Calculated properties

Calculations on Zr2PbC MAX phase (structure optimized with r2SCAN) with HSE06 + Boltzmann transport with a constant mean free path (remark: the same calculation in r2SCAN missed its lab check; so anisotropic that a polycrystal's value can lie far from the mean) yield a normal Hall coefficient at 295 K (low field along a, negative for n-type conduction) of -3.13 ×10⁻¹⁰ m³/C, an ordinary part of the weak-field Hall coefficient at 295 K for H//c (RH < 0 if electron-like) of -2.04 ×10⁻¹⁰ m³/C and a low-field ordinary Hall constant at 295 K, averaged over field directions (positive if hole-like) of -2.77 ×10⁻¹⁰ m³/C.
With scalar-relativistic r²SCAN, we obtain for an isolated pair of neutral Hf and Bi atoms (lowest electronic state found, relative to the separate atoms) (remark: not checked against measurements; lacks spin-orbit coupling, which matters here) a pair interaction energy at an interatomic distance of 1.2 Å of 147.5 eV, a pair interaction energy at an interatomic distance of 1.3 Å of 98.13 eV, a pair interaction energy at an interatomic distance of 1.4 Å of 65.69 eV, a pair interaction energy at an interatomic distance of 1.5 Å of 44.01 eV, a pair interaction energy at an interatomic distance of 1.6 Å of 29.25 eV and a pair interaction energy at an interatomic distance of 1.8 Å of 12.11 eV.
Calculations on m-phase ZrO2 (P21/c) containing gallium at 12.5% and tantalum at 12.5% of all cations (σ = 0, single SQS configuration, Zr24Ga4Ta4O64) with r²SCAN+rVV10 (remark: not checked against measurements) yield a total energy difference with respect to the polar Pca2_1 polymorph of -36.1 meV per formula unit.
With r²SCAN, we obtain for molybdenum substituting for hafnium (MoHf) in monoclinic HfO2 a nearest-neighbour distance dNN of Mo (neighbour: O), charge -1 of 2.03 Å, a displacement of Mo from the lattice site in charge state -1 of 0.20 Å, a nearest-neighbour distance dNN of Mo (neighbour: O), charge -4 of 2.10 Å and a displacement of Mo from the lattice site in charge state -4 of 0.65 Å.
Calculations on the aqueous cleavage of the Ge-S bond of Ge(OH)3-SGeH3 (a cluster model of sulfur-passivated germanium) by H3PO4 (3 extra explicit H2O, [etchant] = 1 M, associative pathway) with PBE0-D3(BJ)/SMD//B3LYP-D4 (remark: this method missed its lab check; the change with temperature is unreliable) yield a log10 of the per-bond transition state theory rate in s⁻¹ at 80 °C in 1 M etchant of 0.1 and a log10 of the per-bond transition state theory rate in s⁻¹ at 160 °C in 1 M etchant of 0.3.
With PBEsol (partly with r²SCAN force constants) + Boltzmann transport (3- and 4-phonon and isotope scattering), we obtain for c-BAs (remark: only informally compared with measurements) a κL (300 K, boundary MFP 20 nm) of 24.2 W/(m K), a κL (300 K, boundary MFP 100 nm) of 108 W/(m K) and a κL (300 K, boundary MFP 1000 nm) of 568 W/(m K).
Calculations on gaseous RuCl3 (name: ruthenium trichloride) with ωB97X-D3(BJ) yield a ZPE of 0.096 eV.
Calculations on the gas-phase dissociation BMe2(PH3)⁺ → BMe2 + PH3⁺ with ωB97M-V//ωB97X-D3(BJ) (remark: not checked against measurements) yield a ΔE_diss(0 K) of 5.25 eV.
With r²SCAN+rVV10//rev-vdW-DF2, we obtain for the H-elimination step cyclo[CH2CH2CH2CH2CH]* → cyclo[CH2CH2CH2CHCH]* + H* on a CoSi2(110) slab with Co/Si termination (remark: the same calculation in rev-vdW-DF2 missed its lab check) an energy barrier for the surface reaction from the adsorbed initial state of 0.55 eV.
With ωB97X-D3(BJ), we obtain for gaseous W(tBu)F5⁻ (doublet, anion of: (tert-butyl)pentafluorotungsten) a ZPE of 3.587 eV.
Calculations on HF on Si-terminated MnP-type RhSi(011), axes b < a < c with optB88-vdW//rev-vdW-DF2 (remark: the same calculation in rev-vdW-DF2 missed its lab check on binding energies) yield a G_ads (harmonic), 10 Pa, 200 °C of 0.60 eV, a G_ads (harmonic), 10 Pa, 300 °C of 0.79 eV and a G_ads (harmonic), 10 Pa, 400 °C of 0.97 eV.
Calculations on an ordered alloy with In on 1 of 4 Ga sites in GaN [P63mc] (wurtzite structure, neutral Ga3InN4 cell of symmetry P3m1, In fills whole (0001) planes, in tension along [0001], other stresses relaxed) with r²SCAN yield a strain perpendicular to both the pulling direction and [2-1-10] at 14% axial extension of -1.6 %, a strain perpendicular to both the pulling direction and [2-1-10] at 14.6% axial extension of -1.6 %, a strain perpendicular to both the pulling direction and [2-1-10] at 15% axial extension of -1.6 %, a strain perpendicular to both the pulling direction and [2-1-10] at 15.6% axial extension of -1.5 %, a strain perpendicular to both the pulling direction and [2-1-10] at 16.2% axial extension of -1.5 % and a strain perpendicular to both the pulling direction and [2-1-10] at 17.5% axial extension of -1.2 %.
Calculations on CH adsorbed on Si-terminated tetragonal MoSi2(112) (1.24 nm² of surface per periodic cell) with r²SCAN+rVV10//rev-vdW-DF2 (remark: not checked against measurements; the surface itself rearranges) yield a ΔEf per adsorbate at 4.8 nm^-2 vs. CH4(g) and H2(g), mean of 1.12 eV, a ΔEf per adsorbate at 6.5 nm^-2 vs. CH4(g) and H2(g), mean of 1.17 eV, a ΔEf per adsorbate at 8.1 nm^-2 vs. CH4(g) and H2(g), mean of 1.22 eV, a ΔEf per adsorbate at 10.5 nm^-2 vs. CH4(g) and H2(g), mean of 1.42 eV and a ΔEf per adsorbate at 12.1 nm^-2 vs. CH4(g) and H2(g), mean of 1.62 eV.
With r²SCAN, we obtain for Si_In at the (110) APB in InP [F-43m, No. 216] (after a lateral shift from the ideal structure, charge state +1) (remark: not checked against measurements; the reference site may not be converged) a ΔE_seg (site adjacent to the fault plane, nearest position, negative = segregation favored) of -0.143 eV.
With rev-vdW-DF2 with HSE06 band edges, we obtain for Br on O's site in ZrSiO4 [I41/amd] (with the pure elements as reservoirs) (remark: not converged with the cell's size; not checked against measurements) an energy of defect formation with the Fermi level at the gap centre of 6.52 eV and a favored charge state for the Fermi level at the gap center of 1 e.
Calculations on the 180° DW on (31-40) in wurtzite-type SiC (IDB* inversion domain boundary, kinks every 3½ unit cells, wall step by motion of these kinks, biaxial strain of -2% normal to the c axis) with r²SCAN+rVV10 (remark: not checked against measurements; small changes of the gap are unreliable) yield a theoretical VBM–CBM gap (of a single domain, on the supercell's k-mesh) of 2.45 eV, a theoretical VBM–CBM gap (with the walls, on the supercell's k-mesh) of 2.57 eV, a ΔEv (relative to single domain) of -0.03 eV and a conduction band edge energy referenced to the single-domain conduction band edge of 0.09 eV.
Calculations on CoCp2 adsorbed on bare monoclinic ZrO2(-111) (0.75 intact molecules per nm²) with ωB97M-V//r²SCAN+rVV10 (remark: not checked against measurements) yield an energy of adsorption, negative when adsorption is favorable of -1.12 eV.
With LC-ωPBE-D3(BJ)/SMD//B3LYP-D4, we obtain for Si–N bond cleavage by aqueous HF2⁻ in the silicon nitride cluster model Si(NH2)3-NHSi(OH)3 (3 extra explicit H2O, [etchant] = 1 M, associative pathway) (remark: this method missed its lab check; the change with temperature is unreliable; probably overstates the barrier, as another protonated group would leave first; ωB97M-V's Si-N barriers are far below those from measured etch rates) a log10 of the per-bond transition state theory rate in s⁻¹ at 80 °C in 1 M etchant of 5.7.
With transition-state theory on HSE06-D3(BJ)//r²SCAN+rVV10, we obtain for the reaction O-H* + MoO2Cl2 → O-MoO2Cl* + HCl at a full inhibitor layer of butylamine (bound by BuNH2 + OH* → C4H10N* + H2O; 3.6 per nm²) on amorphous Al2O3 with 7.2 OH per nm² (1.11 nm² cell, gas at 10 Pa) (remark: not checked against measurements; an unconfirmed saddle; one patch of a glass that a learned potential made; the slab has a lower form; with estimated vibrations) an Arrhenius activation energy of the reaction from the adsorbed state at 400 °C of 0.65 eV, a log10 of the rate constant from the adsorbed state in s⁻¹ at 400 °C of 8.4, a decadic logarithm of the reverse reaction rate constant, k in s⁻¹, at 400 °C of 11.7 and a log10 of the reaction probability per surface collision at 400 °C of -1.1.
With r²SCAN+rVV10, we obtain for SiCl2/Ge(100)-p(2×2), clean surface with buckled dimers (0.78 intact molecules per nm²) an adsorbate net charge from Bader analysis of -0.01 e and a change in vacuum level on adsorption of 0.26 eV.
With r²SCAN-D4//PBE0-D3(BJ), we obtain for the gas-phase reaction W(NtBu)2(NMe2)2 + HF → W(NtBu)2F(NMe2) + HNMe2 (remark: not checked against measurements) a ΔH_rxn at 298 K of -59.3 kJ mol⁻¹.
Calculations on the gas-phase dissociative ionization e⁻ + MgEt(OH) → Mg(OH)⁺ + C2H5 + 2 e⁻ with B2GP-PLYP-D3(BJ)//ωB97X-D3(BJ) (remark: not checked against measurements) yield a thermochemical threshold Eth(0 K) of 9.81 eV.
Calculations on an O atom (bonded to C) of intact adsorbed CO on p(2×2)-O/Ir(111) (0.25 ML, fcc hollow) (adsorbed at a surface density of 0.98 × 10¹⁴ per cm²) with RPBE ΔSCF on r²SCAN+rVV10 geometries yield an O 1s core-level binding energy relative to EF (calibrated against one experimental peak) of 532.08 eV.
Calculations on one Xe atom in sp²-bonded amorphous BN (lowest-energy site in one cell, centered 2.82 Å from the nearest atom of the pristine glass, shortest contact Xe–N 3.09 Å) with PBE0-D3(BJ) on r²SCAN+rVV10 geometries (remark: not checked against measurements; the glass is a bond-switching model) yield an E_sol (vs. free gas, < 0 if bound) of 0.30 eV.
Calculations on the reaction N-H* + HfCp(OMe)3 → N-Hf(C5H5)(OMe)2* + MeOH (HfCp(OMe)3 = (cyclopentadienyl)trimethoxohafnium) at a full inhibitor layer of acetic acid (bound by AcOH + NH2* → C2H3O2* + NH3; 4.3 per nm²), less one molecule per cell, on amorphous Si3N4 with 4.3 NH2 and 4.3 NH per nm² (1.16 nm² cell) with optB88-vdW//r²SCAN+rVV10 (remark: not checked against measurements; its edge-sharing tetrahedra may be unusually reactive; one patch of a glass that a learned potential made; the slab has a lower form) yield an ETS − E(separated reactants) of -0.18 eV, a reaction barrier from the adsorbed state of 1.06 eV, an inhibitor-induced shift in transition-state energy (inhibited minus uninhibited surface, each at its best site) of 0.45 eV, a reaction energy with the products still adsorbed, referenced to the separated reactants of -0.28 eV and an overall reaction energy, separated reactants to separated products of -0.22 eV.
Calculations on gaseous NiCl2(OH2) (name: aquadichloronickel) with PBE0-D3(BJ)//ωB97X-D3(BJ) (remark: not checked against measurements) yield a vertical IE of 10.21 eV, an ionization energy (adiabatic) of 9.98 eV, a vertical EA of 1.95 eV, an adiabatic electron affinity (optimised anion fragmented but still loosely held together) of 2.49 eV and a vertical photodetachment energy of the anion (loosely associated fragments) of 3.40 eV.
With r²SCAN, we obtain for dissolved Ti in Ta2N [P-31m] (rich limits set by the pure elements or spontaneous vacancies, ignoring other compounds) (remark: this method missed its lab check) an equilibrium Ea for Ta-vacancy-assisted diffusion from the ground-state site, Ta-rich of 6.12 eV and an activation energy for Ta-vacancy-mediated diffusion at equilibrium under N-rich conditions, referenced to the most stable site of 4.58 eV.
Calculations on the reaction Al(C2H5)2(acac)* → Al(C2H5)(acac)* + C2H5* on Al/Ir-terminated IrAl(110) (acac: acetylacetonate) with harmonic transition-state theory on RPBE//rev-vdW-DF2 yield a log10 kb (s⁻¹ per site, unit coverages) at 300 °C of 0.7 and a log10 of the reactive sticking probability at 300 °C of -17.9.
Calculations on sodium in an interstitial position (Na_{i}) in Pb2ZrTiO6 [R3m, No. 160] with DD-RSH-CAM (remark: a lower state may be missing; this method missed its lab check) yield a charge-state transition level (1+/0) referenced to the VBM of 3.11 eV and a charge-state transition level (1+/0) under the CBM of 1.28 eV.
With ωB97M-V/SMD//B3LYP-D4, we obtain for the aqueous cleavage of the Si-F bond of Si(SiH3)3-F (a cluster model of silicon after a halogen's etch) by water (helped by NH3) (3 further explicit waters, etchant at 1 mol/L, associative path) (remark: this method missed its lab check) a gas-phase electronic contribution to the activation free energy at 25 °C of 2.1 kJ mol⁻¹, a continuum solvation contribution to the Gibbs energy of activation at 25 °C of -40.3 kJ mol⁻¹, a zero-point energy contribution to the Gibbs free energy of activation at 25 °C of 12.4 kJ mol⁻¹, a thermal enthalpy correction to ΔG‡ (excluding ZPE) at 25 °C of -3.3 kJ mol⁻¹ and an entropic component of the activation free energy (−TΔS, 25 °C) of 62.4 kJ mol⁻¹.
Calculations on ClO⁻-mediated Si–H bond oxidation of the Si model cluster Si(SiH3)3–H in water (reactants plus 3 explicit H2O, etchant conc. 1 M, multistep oxidative route) with ωB97M-V/SMD//B3LYP-D4 (remark: this method missed its lab check) yield a G(reactant complex) − G(separated reactants) at 25 °C of 34.3 kJ mol⁻¹, an activation free energy from the separated reactants to the first transition state (Si–O bond formation) at 25 °C of 55.9 kJ mol⁻¹, a ΔG(INT) vs. separated reactants (adduct, 25 °C) of 52.4 kJ mol⁻¹, a Gibbs energy of the second transition state relative to the separated reactants (H-O forms, Si-H breaks and O-Cl breaks, 25 °C) of 98.1 kJ/mol and a G(product complex) − G(separated reactants) at 25 °C of -355.4 kJ mol⁻¹.
Calculations on an O atom (neighbours Ga at 1.80 Å (which has 3 O), Zn at 1.97 Å (4 O), Zn at 2.00 Å (4 O); 2.63 Å from the defect) at an O vacancy (charge +1; the missing O was bonded to 2 Ga and 1 Zn; nearest metals Ga at 1.8 Å, Ga at 1.8 Å, Zn at 2.2 Å, Ga at 3.2 Å and In at 3.4 Å) in underdense amorphous InGaZnO4 of density 5.24 g/cm³ with HSE06 on r²SCAN geometries (remark: not checked against measurements; a learned potential made the glass; this form is never the stable one in HSE06) yield a one-third of the trace of the ¹⁷O hyperfine tensor of -47.1 MHz, a ¹⁷O hyperfine principal value (smallest in magnitude) of -35.8 MHz, an oxygen-17 principal hyperfine parameter A of intermediate magnitude of -36.3 MHz and a largest-magnitude principal value of the ¹⁷O hyperfine tensor of -69.2 MHz.